incoming H atom adsorbed on Mo(110) with 15.2 O per nm² already on the surface, A = 1.12 nm² by rev-vdW-DF2 (remark: the surface itself rearranges) -> shortest adsorbate-to-substrate H–Mo bond distance 1.86 Å